Computed values

Al<sub>0.7</sub>Si<sub>0.3</sub>N<sub>1.1</sub> deposited on GaN
functional: DFT (r2SCAN)
remark: a learned potential made the glass
insulator density: 2.84 g/cm3
high-frequency dielectric constant of the insulator: 4.03

amorphous AlLuO3 on GaN
functional: DFT (r2SCAN)
remark: a learned potential made the glass
insulator density: 6.54 g/cm3
high-frequency dielectric constant of the insulator: 3.22

Al<sub>0.9</sub>Y<sub>0.1</sub>O<sub>1.5</sub> deposited on 4H-SiC
functional: DFT (r2SCAN)
remark: a learned potential made the glass
insulator density: 3.18 g/cm3
high-frequency dielectric constant of the insulator: 2.76

Er<sub>0.6</sub>Sr<sub>0.4</sub>O<sub>1.3</sub> deposited on GaN
functional: DFT (r2SCAN)
remark: a learned potential made the glass
insulator density: 6.79 g/cm3
high-frequency dielectric constant of the insulator: 3.50

BeHfO<sub>3</sub> deposited on GaN
functional: DFT (r2SCAN)
remark: a learned potential made the glass
insulator density: 7.04 g/cm3
high-frequency dielectric constant of the insulator: 3.65

amorphous Ti2Y2O7 on 4H-SiC
functional: DFT (r2SCAN)
remark: a learned potential made the glass
insulator density: 4.33 g/cm3
high-frequency dielectric constant of the insulator: 4.19

Y<sub>0.6</sub>Ge<sub>0.4</sub>O<sub>1.24</sub>N<sub>0.31</sub> deposited on 4H-SiC
functional: DFT (r2SCAN)
remark: a learned potential made the glass
insulator density: 4.79 g/cm3
high-frequency dielectric constant of the insulator: 3.79

La<sub>0.9</sub>Y<sub>0.1</sub>O<sub>1.09</sub>N<sub>0.27</sub> deposited on 4H-SiC
functional: DFT (r2SCAN)
remark: a learned potential made the glass
insulator density: 5.74 g/cm3
high-frequency dielectric constant of the insulator: 4.67